ordered Ga₀.₄Al₀.₆P₀.₈As₀.₂ (Imm2) by MS1 -> computed bandgap 2.0 eV
Y₃PdAg₂ (P-3m1), (11-20)-oriented surface, 7.5 Å film by HSEsol -> computed bandgap 0.0 eV
Y₄ScSe₄ (I4/m), (110)-oriented surface, 6.2 Å film by PBEsol -> surface energy 0.9 J m⁻²
MgHfPtZn (F-43m) by PBEsol -> D(E) averaged from about 0.4 eV below to about 0.4 eV above E_F 0.412 states/eV per atom